We ran PBE0 on Pb4SnTe2S3 (#12) (remark: doubtful: it includes the strain energy of another functional's geometry) and found that its energy of mixing from Pb4SnTe5 and Pb4SnS5 in the C2/m structure is 36.32 meV/atom.

We ran GFN1-xTB (tight binding) on B12P6As3Bi2Sb (#6) and found that its hole mass (harmonic mean over directions) is 0.246 m_e and its energy of mixing from B4P2AsSb and B4P2AsBi in the Pmm2 structure is -9.644 meV/atom.

When the H_i^0 defect in zinc aluminate spinel (supercell of 28 atoms) is calculated with PBE0@PBE (remark: doubtful), the calculated widest gap near the Fermi level is 2.839 eV.

We ran PET-OMAD-S (machine-learned potential) on Cd substituting for Au (site 1 of 3) in Au5CuSn6 (C2/m) (1 in 15) and found that its substitution energy is 0.62 eV.

We ran r2SCAN+D3(BJ) on a neutral P vacancy (site 2 of 5) in GaAl4P5 (Cm) (30-atom cell) (remark: doubtful) and found that its net spin moment of the cell is 1 μB.

When Ge3N4 (P31c) is calculated with HSE06@PBE, the calculated widest gap near the Fermi level is 3.512 eV and the calculated gap between filled and empty levels is 3.512 eV.

When the (11-20) GaAlN2 surface (#156) (film thickness 6.3 Å) is calculated with PBE+D3(BJ), the electron affinity is 3.53 eV.

We ran r2SCAN on Ir3TeSe5 (#8) and found that its density of states within about 0.4 eV of the Fermi level is 0.212 states/eV per atom and its energy of mixing from IrTe2 and IrSe2 in the C2/m structure is -3.689 meV/atom.